DFT results

the reaction Rh(cod)(Cp)* → Rh(cyclo[CCHCHCHCH])(cod)* + H* on Rh(211) precovered with 7.9 O per nm² (1.78 nm² cell, cod: 1,5-cyclooctadiene) was studied in harmonic transition-state theory on optB88-vdW//rev-vdW-DF2 (remark: the same calculation in rev-vdW-DF2 missed its lab check on clean surfaces' barriers; the surface itself rearranges; the layer rearranges into a higher form than its reference, and a lower one may exist; may be too fast, as any rise to the separated fragments isn't counted), where its log10(sr) at 300 °C, with sr the reactive sticking coefficient without blocking by the layer equals -4.3.

Ni on La's site in hexagonal La2O3 [P-3m1] (net spin 2 μB at charge -1 and 1 μB at charge -2, in a metastable form at charge -2) was studied in DD-r²SCAN (remark: it has rearranged away from the named sites), where its ΔQ (-1/-2) equals 7.78 amu^½ Å and its largest atom displacement on changing charge state, -1/-2 equals 0.88 Å.

An O atom (bonded to 1 In and 2 Ga; 2.38 Å from the defect) at an O vacancy (charge 0; the missing O was bonded to 2 In, 1 Ga and 1 Zn; nearest metals Zn at 1.4 Å, In at 1.8 Å, In at 2.3 Å, Ga at 2.7 Å and Ga at 3.8 Å) in amorphous In-Ga-Zn-O (In:Ga:Zn = 2:3:1) was studied in HSE06 on r²SCAN geometries (remark: such values missed their lab check; a learned potential made the glass), where its ¹⁷O quadrupole coupling C_Q (eQV_zz/h) equals 5.89 MHz.

Within HSE06, the complex formed by an Au substitutional and Fe at an interstitial site in diamond cubic Si [Fd-3m] (lowest formation energy configuration for each q) (remark: the spin is unsure) is found to have a V_rel (q = 0) of 8.4 Å³, a minimum dE_f/dε over defect orientations for biaxial tensile strain in the (001) plane, charge state 0 of -177 meV/%, an upper bound over defect orientations of the formation energy change per unit tensile biaxial strain in the (001) plane, defect charge 0 of -8 meV/%, a strain derivative of the defect formation energy for uniaxial stress along [110] (tensile strain positive), charge state 0, minimum over defect orientations of -92 meV/% and a highest slope of formation energy vs. tensile strain among defect orientations, uniaxial stress along [110], charge 0 of 17 meV/%.

Within harmonic transition-state theory on r²SCAN+rVV10//rev-vdW-DF2, the surface reaction CCCHCHO(ads) + O(ads) → CCCHCO(ads) + OH(ads) on Ir(100) (remark: the same calculation in rev-vdW-DF2 missed its lab check on barriers) is found to have a log₁₀(k1/s⁻¹), forward step, per site with θ = 1 for each adsorbed reactant, T = 200 °C of -0.6, a log₁₀(k1/s⁻¹), forward step, per site with θ = 1 for each adsorbed reactant, T = 300 °C of 1.8, a log₁₀(k1/s⁻¹), forward step, per site with θ = 1 for each adsorbed reactant, T = 400 °C of 3.5 and a log10 of the site-normalized backward rate constant in s⁻¹ at unit coverages, 300 °C of -1.6.

the IrCl(CO)3* → IrCl(CO)2* + CO* step on a mixed Al/Ir-terminated IrAl(110) slab carrying 7.8 co-adsorbed H per nm² (1.02 nm² of surface per periodic cell) was studied in optB88-vdW//rev-vdW-DF2 (remark: the same calculation in rev-vdW-DF2 missed its lab check on clean surfaces' barriers; the layer rearranges into a higher form than its reference, and a lower one may exist; further bonds break past the saddle), where its transition-state energy referenced to the vapour-phase reactant equals -2.47 eV and its transition-state energy relative to that on the clean surface, both referenced to the gas phase equals 0.37 eV.

Within r2SCAN, O_i near the SiO2/Si0.5Ge0.5(001) interface, Si0.5Ge0.5 strained to Si (1.7 Å into the Si0.5Ge0.5 from interface 1, bonded to 2 Si at charge 0, bonded to 3 Si at charge -2, Fermi level at the VBM of Si0.5Ge0.5, against O2 molecules) (remark: one site in one model; not checked against measurements) is found to have an E^f (q = 0) of -4.52 eV.

wurtzite AlN with Zn on 16.7% of the cation sites and Hf on 16.7% of the cation sites ((0001) film at -1% biaxial strain, one quasi-random Al32Zn8Hf8N48 cell, uniform polarization reversal through the layered hexagonal structure) was studied in r²SCAN+rVV10, where its cell volume per cation at the saddle point equals 20.51 Å³, its c/a at the transition state equals 1.471 and its calculated energy band gap (at the transition state) equals 1.46 eV.

Within PBE0-D3(BJ)//ωB97X-D3(BJ), the gas-phase formation of TiBrCl3 and HCl from TiCl4 and HBr by protonolysis (remark: the same calculation in ωB97M-V missed its lab check on transition metals' reaction enthalpies) is found to have a reaction enthalpy ΔHr (298 K) of -1.3 kJ mol⁻¹.

SiH2Cl2 adsorbate on Co/Si-terminated CoSi(100) with a preadsorbed iPr-dad density of 0.6 nm⁻² (1.56 nm² cell, iPr-dad: 1,4-diisopropyl-1,4-diazabutadiene) was studied in optB88-vdW//rev-vdW-DF2 (remark: the same calculation in rev-vdW-DF2 missed its lab check on clean surfaces; an adsorbed state may be short-lived), where its adsorption energy, with more negative values meaning stronger binding equals -1.90 eV.

Within harmonic transition-state theory on RPBE//rev-vdW-DF2, the reaction Ru(Me-amd)2(CO)2* → Ru(Me-amd)(CO)2* + Me-amd* on Ru(0001) precovered with 5.0 O per nm² (1.59 nm² cell, Me-amd: N,N'-dimethylacetamidinate) (remark: may be too fast, as any rise to the separated fragments isn't counted) is found to have a log10(sr) at 300 °C, with sr the reactive sticking coefficient without blocking by the layer of -18.6.

The complex formed by H at an interstitial site and H at an interstitial site in β-Si3N4 (M_tot = 1 μ_B at q = -1, M_tot = 0 μ_B at q = -2, metastable state at q = -1) was studied in HISS (remark: one charge is never the lowest (negative U); the pair isn't bound at some charges; such values missed their lab check), where its full width at half maximum of the emission band at 0 K for electron capture at charge -1 equals 0.97 eV and its free-to-bound emission linewidth at 0 K (hole capture in charge state -2) equals 0.56 eV.

a shorted capacitor of wurtzite Al0.67Sc0.33N (0001) on W(110) and under Al(111) (8 cation planes thick, ordered alloy with zigzag chains of the rarer cation, bcc W and fcc Al strained to fit the film, abrupt single-domain model, polarized toward the top interface, at the interface that the polarization points toward) was studied in r²SCAN+rVV10 (remark: not checked against measurements), where its areal density of Al(film)–Al(electrode) contacts equals 3.6 per nm², its min. Al–Al contact length, film to electrode equals 2.73 Å, its mean separation of contacting Al atoms, one in the film and one in the electrode equals 2.74 Å, its areal density of Sc(film)–Al(electrode) contacts equals 10.9 per nm², its shortest Sc(film)–Al(electrode) distance equals 3.09 Å and its mean interfacial bond length between film Sc and electrode Al equals 3.12 Å.

The complex formed by W substituting for In and Zn on the Ga site in InGaZnO4 [P2/m] (with an ordered cation distribution, In sublattice site surrounded by 6 O at 2.19 Å on average, net spin moment 0 μB when the charge is +2 and 1 μB when it is +1) was studied in HISS + one-dimensional multiphonon theory with HSE06 coupling (remark: near or past the s-wave limit, so it only shows fast capture; such values missed their lab check badly, and real capture can be far faster), where its direct NMP electron capture cross section, 300 K, charge state +2 equals 4.8e-13 cm².

Within HSE06, a Si dangling bond (backed by three Si) with B in place of the Si near the interface of nitrided SiO2 on Si(001) (at a depth of 1.4 Å in the Si from interface 1) (remark: one site in one model; this method missed its lab check) is found to have a thermodynamic transition level ε(0/-1) relative to the Si valence band maximum of 0.96 eV.

Within HSE06+D3(BJ)//r²SCAN+rVV10, a 2-atom Mn cluster on bare InP(110) (lowest form found, unreacted with the surface) (remark: the same calculation in r2SCAN+rVV10 missed its lab check; an atom lies within the surface; the intact adatom is only metastable; a much lower form may have been missed; rests on an intact structure that is metastable against reacting with the surface; the heaped form may be barely stable, or a saddle) is found to have an average adatom–adatom binding energy per atom of the cluster, isolated-adatom reference (positive = attractive) of -0.05 eV and a binding energy of one atom to the rest of the adsorbed cluster, relative to an isolated adatom (positive if bound) of -0.11 eV.